Simulation summary

CuAu-I ordered In0.5Ga0.5As, gallium-site chromium (CrGa), spin magnetic moments of 3 and 4 μB in charge states 0 and -1, respectively | DD-r2SCAN + one-dimensional multiphonon theory with HSE06 coupling (remark: other routes probably dominate; such values missed their lab check badly, and real capture can be far faster) | electron capture cross section by direct multiphonon emission at 300 K for the defect in charge state 0 1.5e-22 cm²
rutile SnO2 [P42/mnm], Hg on Sn's site, charge +1, spin 1/2, about C2h symmetry, nucleus: O with 2 Sn at 2.03 to 2.04 Å and 1 Hg at 2.21 Å, with the most spin, mean of 2 alike | DFT-HSE06 | spin-up minus spin-down p occupation in the atom's PAW sphere 0.264 electrons
H2O* + Cl* → HCl* + OH* over Ru(0001) at an Cl precoverage of 5.9 per nm², simulation cell of 1.02 nm² in the surface plane | rev-vdW-DF2 (remark: not checked against measurements) | reaction energy with each species adsorbed separately 1.23 eV
zinc-blende BP, boron-site niobium (NbB) | r2SCAN with HSE06 band edges (remark: a charge may not be stable) | ZPL energy for electron capture by the +1 charge state 1.30 eV